First-principles data

BaGe2IrRu in I-4m2, no. 119
functional: PET-OMat-S (machine-learned potential)
remark: without LO-TO splitting
highest zone-center phonon frequency: 257 cm⁻¹

Au2Ni in I4/mmm, no. 139, (110)-oriented surface, 10.0 Å slab
functional: HSE06
work function: 5.16 eV